Calculated properties

We ran DFT-r2SCAN on Ru2Sm (Fd-3m, no. 227) (remark: 4f moments left out; the magnetic order is undecided) and found that its net moment is 0.12 μB/atom.
When antifluorite PRh2 is calculated with DFT-r2SCAN, the energy of formation is -0.84 eV/atom.